Calculated properties

DD-RSH-CAM predicts that Ir on La's site in hexagonal La2O3 [P-3m1] has a zero-phonon line for hole capture in charge state -1 of 3.40 eV, a relaxation energy for hole capture in charge state -1 of 1.16 eV, a mean energy of the phonons coupled to hole capture by a centre of charge -1 of 66 meV, a lower bound on the electron–phonon coupling strength (Huang–Rhys S) for hole capture at defect charge -1 of 17.8, a ΔEb (classical, nonradiative hole capture, q = -1) of 1.07 eV and a PL band maximum ħω_max for radiative capture of a VBM hole in charge state -1 of 2.24 eV.

HSE06 gives Au on Si's site in HfSiO4 [I41/amd] a zero-phonon line for hole capture in charge state -2 of 3.72 eV, a relaxation energy for hole capture in charge state -2 of 1.11 eV, a mean energy of the phonons coupled to hole capture by a centre of charge -2 of 63 meV, a ΔEb (classical, nonradiative hole capture, q = -2) of 1.52 eV, a PL band maximum ħω_max for radiative capture of a VBM hole in charge state -2 of 2.60 eV and a PL band width W(300 K) for hole capture by the -2 state of 0.68 eV.

HSE06 predicts that a Rh dopant on an In site (Rh_In) in ordered In0.25Al0.75P [P-43m, #215] (chemically ordered alloy) has a zero-phonon line (ZPL) for electron capture at q = 0 of 1.22 eV, a reorganisation energy λ for electron capture by a centre of charge 0 of 0.26 eV, a mean phonon energy of the q → q − 1 electron-capture transition with q = 0 of 37 meV, a Huang–Rhys factor S (lower bound, electron capture, q = 0) of 7.2, a classical barrier height Eb for radiationless electron capture at defect charge 0 of 0.87 eV and a PL band maximum ħω_max for radiative capture of a CBM electron in charge state 0 of 0.96 eV.

r2SCAN with HSE06 band edges gives Sb on Al's site in Ga7AlAs8 [F-43m] (an ordered alloy) a zero-phonon line (ZPL) for electron capture at q = +2 of 0.75 eV, a reorganisation energy λ for electron capture by a centre of charge +2 of 0.20 eV, a mean phonon energy of the q → q − 1 electron-capture transition with q = +2 of 21 meV, a Huang–Rhys factor S (lower bound, electron capture, q = +2) of 9.2, a classical barrier height Eb for radiationless electron capture at defect charge +2 of 0.39 eV and an emission linewidth at 300 K for electron capture by the +2 charge state of 0.24 eV.

HSE06 predicts that a Sr dopant on a Si site (Sr_Si) in silicon carbodiimide nitride [Aea2, #41] has a zero-phonon line (ZPL) for electron capture at q = -1 of 3.89 eV, a reorganisation energy λ for electron capture by a centre of charge -1 of 1.07 eV, a mean phonon energy of the q → q − 1 electron-capture transition with q = -1 of 96 meV, a classical barrier height Eb for radiationless electron capture at defect charge -1 of 1.86 eV, a PL band maximum ħω_max for radiative capture of a CBM electron in charge state -1 of 2.82 eV and an emission linewidth at 300 K for electron capture by the -1 charge state of 0.78 eV.

DD-RSH-CAM predicts that Pb on Mg's site in MgZnSe2 [P-4m2] (an ordered alloy) has a zero-phonon line (ZPL) for electron capture at q = +1 of 2.07 eV, a reorganisation energy λ for electron capture by a centre of charge +1 of 0.44 eV, a mean phonon energy of the q → q − 1 electron-capture transition with q = +1 of 25 meV, a Huang–Rhys factor S (lower bound, electron capture, q = +1) of 17.4, a classical barrier height Eb for radiationless electron capture at defect charge +1 of 1.51 eV and a PL band maximum ħω_max for radiative capture of a CBM electron in charge state +1 of 1.63 eV.

r2SCAN with HSE06 band edges predicts that interstitial Mn in rutile GeO2 [P42/mnm] (remark: a lower state may be missing; an unsure finite-size correction) has a zero-phonon line for hole capture in charge state +2 of 2.49 eV, a relaxation energy for hole capture in charge state +2 of 1.24 eV, a mean energy of the phonons coupled to hole capture by a centre of charge +2 of 77 meV, a lower bound on the electron–phonon coupling strength (Huang–Rhys S) for hole capture at defect charge +2 of 16.1, a ΔEb (classical, nonradiative hole capture, q = +2) of 0.32 eV and a PL band width W(300 K) for hole capture by the +2 state of 0.77 eV.

HSE06 predicts that a Hf dopant on an Al site (Hf_Al) in ordered AlSb0.75As0.25 [P-43m, #215] (chemically ordered alloy) (remark: this method missed its lab check on levels) has a zero-phonon line for hole capture in charge state 0 of 1.10 eV, a relaxation energy for hole capture in charge state 0 of 0.07 eV, a PL band maximum ħω_max for radiative capture of a VBM hole in charge state 0 of 1.02 eV and a PL band width W(300 K) for hole capture by the 0 state of 0.15 eV.

HSE06 predicts that a Mg dopant on an Al site (Mg_Al) in rhombohedral lanthanum aluminium oxide [R-3c, #167] (remark: a lower state may be missing; a charge may not be stable; not checked against measurements) has a zero-phonon line (ZPL) for electron capture at q = 0 of 5.13 eV, a reorganisation energy λ for electron capture by a centre of charge 0 of 0.82 eV, a mean phonon energy of the q → q − 1 electron-capture transition with q = 0 of 60 meV, a Huang–Rhys factor S (lower bound, electron capture, q = 0) of 13.6, a classical barrier height Eb for radiationless electron capture at defect charge 0 of 5.66 eV and a PL band maximum ħω_max for radiative capture of a CBM electron in charge state 0 of 4.31 eV.

DD-RSH-CAM predicts that an Ag dopant on a Zn site (Ag_Zn) in zinc blende ZnS [F-43m, #216] (remark: a charge may not be stable; a lower state may be missing; this method missed its lab check on levels) has a zero-phonon line (ZPL) for electron capture at q = 0 of 3.12 eV, a reorganisation energy λ for electron capture by a centre of charge 0 of 0.28 eV, a mean phonon energy of the q → q − 1 electron-capture transition with q = 0 of 33 meV, a Huang–Rhys factor S (lower bound, electron capture, q = 0) of 8.4, a classical barrier height Eb for radiationless electron capture at defect charge 0 of 7.33 eV and a PL band maximum ħω_max for radiative capture of a CBM electron in charge state 0 of 2.84 eV.

HSE06 predicts that a Nb dopant on a Ba site (Nb_Ba) in tetragonal barium metatitanate (remark: the perfect host is probably unstable at 0 K) has a zero-phonon line for hole capture in charge state +2 of 2.42 eV, a relaxation energy for hole capture in charge state +2 of 1.20 eV, a mean energy of the phonons coupled to hole capture by a centre of charge +2 of 64 meV, a ΔEb (classical, nonradiative hole capture, q = +2) of 0.31 eV, a PL band maximum ħω_max for radiative capture of a VBM hole in charge state +2 of 1.22 eV and a PL band width W(300 K) for hole capture by the +2 state of 0.71 eV.

HSE06 predicts that Rh on Ti's site in Pb2ZrTiO6 [R3m] has a zero-phonon line (ZPL) for electron capture at q = 0 of 2.93 eV, a reorganisation energy λ for electron capture by a centre of charge 0 of 0.75 eV, a mean phonon energy of the q → q − 1 electron-capture transition with q = 0 of 77 meV, a Huang–Rhys factor S (lower bound, electron capture, q = 0) of 9.7, a classical barrier height Eb for radiationless electron capture at defect charge 0 of 1.60 eV and a PL band maximum ħω_max for radiative capture of a CBM electron in charge state 0 of 2.19 eV.

HSE06 predicts that interstitial Co in MgZn3Se4 [P-43m] (an ordered alloy) (remark: a lower state may be missing; this method missed its lab check on levels) has a zero-phonon line (ZPL) for electron capture at q = +2 of 1.88 eV, a reorganisation energy λ for electron capture by a centre of charge +2 of 0.56 eV, a PL band maximum ħω_max for radiative capture of a CBM electron in charge state +2 of 1.32 eV and an emission linewidth at 300 K for electron capture by the +2 charge state of 0.41 eV.

r2SCAN with HSE06 band edges predicts that a Pd dopant on a Ga site (Pd_Ga) in ordered Ga0.25Al0.75P [P-43m, #215] (chemically ordered alloy) has a zero-phonon line (ZPL) for electron capture at q = 0 of 1.16 eV, a reorganisation energy λ for electron capture by a centre of charge 0 of 0.18 eV, a mean phonon energy of the q → q − 1 electron-capture transition with q = 0 of 38 meV, a Huang–Rhys factor S (lower bound, electron capture, q = 0) of 4.8, a classical barrier height Eb for radiationless electron capture at defect charge 0 of 1.32 eV and an emission linewidth at 300 K for electron capture by the 0 charge state of 0.25 eV.

DD-RSH-CAM predicts that Pb on Mg's site in Mg3CdTe4 [P-43m] (an ordered alloy) has a zero-phonon line (ZPL) for electron capture at q = +1 of 2.21 eV, a reorganisation energy λ for electron capture by a centre of charge +1 of 0.28 eV, a mean phonon energy of the q → q − 1 electron-capture transition with q = +1 of 21 meV, a Huang–Rhys factor S (lower bound, electron capture, q = +1) of 13.7, a classical barrier height Eb for radiationless electron capture at defect charge +1 of 3.28 eV and a PL band maximum ħω_max for radiative capture of a CBM electron in charge state +1 of 1.93 eV.

r2SCAN with HSE06 band edges gives a vanadium dopant on an Y site in trigonal yttrium oxide fluoride (remark: this method missed its lab check on levels) a zero-phonon line (ZPL) for electron capture at q = +1 of 3.46 eV, a reorganisation energy λ for electron capture by a centre of charge +1 of 1.52 eV, a mean phonon energy of the q → q − 1 electron-capture transition with q = +1 of 73 meV, a Huang–Rhys factor S (lower bound, electron capture, q = +1) of 20.8, a classical barrier height Eb for radiationless electron capture at defect charge +1 of 0.62 eV and an emission linewidth at 300 K for electron capture by the +1 charge state of 0.83 eV.